crystal & space group & method & (∂P/∂T)_V at 300 K (MLIP) [MPa/K] \\
\hline
HfTi2W5 & I4/mmm & PET-OMAD & 4.39 \\